First-principles data

compound & space group & system & theory & remark & result \\
\hline
CsLuS$_2$ & P6$_3$/mmc & neutral S vacancy defect ($\mathrm{v_{S}}$), 32-atom cell & HSE & doubtful & M$_{tot}$ per cell 1.499 Bohr magnetons; maximum spin magnetic moment on a single atom 0.112 Bohr magnetons \\
(110)-oriented WGeSi surface & I4mm & 9.3 Å film & GGA-PBE & - & electron work function 4.37 eV \\
Mg$_2$H$_2$O$_3$ & P$\bar{3}$m1 & 2D form, 2 layers & r²SCAN+D3(BJ) & - & electron affinity (EA) 0.54 eV \\
(010)-oriented Pb$_3$GeSn$_2$ surface & Imm2 & 7.0 Å film & GGA-PBEsol & - & ⟨d$_{NN}$⟩ 2.851 angstrom; distance between the top and bottom atomic planes of the slab 5.509 angstrom; shortest interatomic distance 2.753 angstrom \\
(11$\bar{2}$0)-oriented Ti$_2$NP surface & R$\bar{3}$m & 6.4 Å film & GGA-PBE & - & surface energy γ 1.65 J m⁻² \\
WC-type niobium nitride & P$\bar{6}$m2 & S replacing N ($\mathrm{S_{N}}$), 25% S & GGA-PBEsol & - & a-axis length 3.034 angstrom; c 2.954 angstrom; average nearest-neighbor distance at the 6-coordinate dopant site 2.348 angstrom; relative change in volume per atom 10.98 % \\
MgZnAsCl & P3m1 & - & DFT-LDA & doubtful: it includes the strain energy of another functional's geometry & formation energy per atom -0.75 eV/atom \\
GeSb$_2$SeTe$_3$ & - & 2D form & GGA-PBE & - & theoretical widest DOS gap near the Fermi level E$_F$ 0.207 eV; theoretical highest occupied to lowest unoccupied eigenvalue gap 0.207 eV \\
ordered Ge$_{2.5}$Si$_{1.5}$C & Cm & Sb replacing Ge ($\mathrm{Sb_{Ge}}$) (site 1 of 5), 20% Sb & GGA-PBE & - & electronic density of states near the Fermi level (within about 0.4 eV) 0.197 states/eV per atom \\
ScTaC$_2$ & P6$_3$/mmc & neutral Ta-on-Sc antisite defect ($\mathrm{Ta_{Sc}}$), 32-atom cell, from the pure elements & PET-OMAD-S (machine-learned potential) & - & formation energy E$_f$ -1.26 eV \\
Sb$_2$SeTe$_2$ & Cm & 2D form, 1 layer & DFT-LDA & doubtful: it includes the strain energy of another functional's geometry & formation energy per atom -0.10 eV/atom \\
(11$\bar{2}$0)-oriented CdSnTe$_2$ surface & R$\bar{3}$m & 8.9 Å film & GGA-PBE & - & ionization potential 4.60 eV \\
CdHgS2 & R3m & (11-20) surface, 8.3 Å film & LAK & - & electron affinity (EA) 4.46 eV \\
CuSn$_3$O$_4$ & Pmm2 & neutral O vacancy defect ($\mathrm{v_{O}}$) (next to 2 Cu and 2 Sn), 32-atom cell, from the pure elements & GGA-PBE & doubtful: it includes the strain energy of another functional's geometry & formation energy E$_f$ 2.22 eV \\
demicheleite-(I) (bismuth sulfoiodide) & Pnma & (010) surface, 4.2 Å film & r²SCAN & - & ⟨d$_{NN}$⟩ 2.730 angstrom; distance between the top and bottom atomic planes of the slab 3.370 angstrom; shortest interatomic distance 2.528 angstrom \\
rock-salt ScC & Fm-3m & - & GGA-PBEsol & - & electronic density of states near the Fermi level (within about 0.2 eV) 0.686 states/eV per atom; average Fermi velocity 5.790 10⁵ m/s \\